[r2SCAN] NbGe (space group P213, #198): average volume per atom = 16.9 Å³/atom